compound & symmetry & system & functional & room-temperature resistivity [μΩ cm] & lab value \\
\hline
tetragonal Ni$_{2}$SrB$_{2}$N & I4/mmm, #139 & - & GGA-PBEsol & 35.3 & - \\
trigonal Y$_{3}$Sb$_{2}$S & P-3m1, #164 & - & r²SCAN & 39.9 & - \\
tetragonal Al$_{2}$Zn$_{2}$Sr & I4/mmm, #139 & in the LaZn$_{2}$Al$_{2}$ lattice & r²SCAN & 9.1 & - \\
orthorhombic RhTa$_{5}$ & Cmmm, #65 & - & r²SCAN & 17.6 & - \\
tetragonal Au$_{2}$BaP$_{4}$ & I4/mmm, #139 & - & r²SCAN & 133.8 & - \\
orthorhombic Al$_{4}$Ni$_{3}$Ag & Cmmm, #65 & - & GGA-PBEsol & 9.3 & - \\
orthorhombic Ir$_{2}$ZrSc & Cmmm, #65 & - & r²SCAN & 16.1 & - \\
tetragonal RuO$_{2}$ & P4$_{2}$/mnm, #136 & biaxial ε$_{∥}$ = +1%, (110) plane & GGA-PBEsol & 38.1 & unstrained RuO2 (P42/mnm): resistivity = 50 μΩ cm \\